At the r2SCAN level, MgAgZnAl (space group F-43m) shows a g(E_F) of 0.28 per eV per atom.
According to r2SCAN, Mg8ZnGa2 (space group C2/m) has a minimum Mg–Ga interatomic distance of 2.77 Å and a minimum Mg–Zn interatomic distance of 2.78 Å.
At the r2SCAN+U level, Li₄Cu₃FeO₈ (space group R-3m, #166) shows an effective mass of holes in the a–b plane of 2.1 mₑ.
According to r2SCAN, Th₂B₂C₃ (space group Pnnm, #58) has a partial DOS of Th 6d states at E_F per eV and Th atom of 0.18, a partial DOS of Th 5f states at E_F per eV and Th atom of 0.12, a partial DOS of B 2p states at E_F per eV and B atom of 0.12 and a partial DOS of C 2p states at E_F per eV and C atom of 0.12.
According to r2SCAN+U, Ag₂BiCuF₈ (space group P-1, #2) has a plasma frequency of 0.65 eV, a v_F,rms of 0.79 ×10⁵ m/s, a λ × ρ_0 of 99.3 ×10⁻¹⁶ Ω m², a smallest intraband plasma frequency of 0.47 eV, a maximum plasma frequency of 0.80 eV and a ρλ product along the best axis of 66.2 ×10⁻¹⁶ Ω m².
According to r2SCAN, Ba₃NiZn₃ (space group C2/m, #12) has a principal component of the electric field gradient at the nickel site of -1.98 ×10²¹ V/m², an EFG asymmetry parameter η at the Ni site of 0.73, an abs(C_Q) for Ni of 7.74 MHz and a highest pure quadrupole resonance frequency of nickel of 4.20 MHz.
According to r2SCAN, WMoNiP3 (space group C2/m) has a minimum Ni–P interatomic distance of 2.24 Å, a minimum Mo–P interatomic distance of 2.40 Å and a minimum W–P interatomic distance of 2.43 Å.
According to r2SCAN, CaBeOsO₅ (space group C2/c, #15) has a V/N of 11.1 Å^3/atom.